First-principles data

IrSi in P213, -0.5% uniaxial strain along [001]; PBEsol; ρ_calc 13.86 g/cm^3; mean nearest-neighbor separation 2.460 Å; shortest center-to-vertex distance in the Si coordination polyhedron 2.460 Å; largest Si–ligand distance in the first coordination shell 2.938 Å; ⟨ε⊥⟩ 0.176 % [lab value: unstrained IrSi (MnP type, Pnma): density 13.067 g/cm³ (X-ray density)]
CuIn₂GeO₆ in P6̄m2; LDA; lattice parameter a 3.396 Å; c 11.39 Å; ρ_calc 6.741 g/cm^3; mean nearest-neighbor separation 1.932 Å; shortest center-to-vertex distance in the In coordination polyhedron 2.090 Å; largest In–ligand distance in the first coordination shell 2.316 Å
In₂GaP₃ in Cm; LDA; cell volume per atom 23.0 Å3/atom
β-lead(IV) oxide, +1.6% uniaxial strain along [110]; WC; minimum optical phonon frequency ω_min at the Γ point (imaginary modes negative) -76.87 cm^-1
ThRu₃Si₂ in P6/mmm; LAK; DOS within ~0.2 eV of EF 0.526 states/eV per atom
GaIn2As3 in Cmcm, at 2 GPa; PBEsol; largest In–ligand distance in the first coordination shell 2.811 Å; volume strain εV -3.451 %
ZrSnS₃Se in P3m1; MACE-MPA-0+D3(BJ) (machine-learned potential); cell volume per atom 23.0 Å3/atom
Zn4InAlO7 in P63/mmc; PBE; K0 145 GPa
BaCl2 in P-62m, -2% uniaxial strain along [0001]; PBE0@PBE; calculated Eg 6.50 eV
Pb₂SnSSe₂ in Immm; PBEsol; K0 56 GPa
YAl₄BN₆ in P3m1; r2SCAN; reciprocal of the direction-averaged inverse hole effective mass 0.910 m0
ordered Zr₀.₅Hf₀.₅O₂ in P4̄m2, at 12 GPa; r2SCAN; CBM effective mass 0.84 m0
ordered Mg₀.₂₅Zn₀.₇₅O in Cm, Cm order with 46% unlike pairs; PBEsol; total energy minus that of the Cm configuration in which 42% of pairs are unlike -0.660 meV/atom
SnGe2S3 in P3m1; PBE; E_f -0.27 eV/atom
SmVO₃ in Pm3̄m; PBEsol; E_f -2.95 eV/atom
HgZnC₂O₆ in R3̄; revPBE (remark: doubtful: it includes the strain energy of another functional's geometry); E_f -1.13 eV/atom